With r²SCAN, we obtain for FeNbGe (space group P-62m, no. 189) a V/N of 14.7 Å³ per atom.

With HSE06+D3, we obtain for MgCu2SiSe2S2 (space group C2, no. 5) an E_f of -0.75 eV per atom.